| crystal | system | theory | remark | mean phonon-defect scattering rate (2 THz) [ns⁻¹] | mean phonon-defect scattering rate (3 THz) [ns⁻¹] | mean phonon-defect scattering rate (4 THz) [ns⁻¹] | mean phonon-defect scattering rate (6 THz) [ns⁻¹] | mean phonon-defect scattering rate (8 THz) [ns⁻¹] | mean phonon-defect scattering rate (12 THz) [ns⁻¹] |
|---|---|---|---|---|---|---|---|---|---|
| 4H-silicon carbide | bromine dopant on a carbon site (Br_C), 4H polytype, C(h) site, q = +3, no phonon-carrier scattering, defect concentration 1×10²⁰ cm⁻³ | PBEsol (partly with r2SCAN force constants) + T-matrix and Boltzmann transport | the same calculation in r2SCAN missed its lab check on dopants that give free carriers; the defect's scattering is probably a little low; from a small supercell, whose images affect the defect strongly | 0.86 | 7.9 | 110 | 110 | 120 | 89 |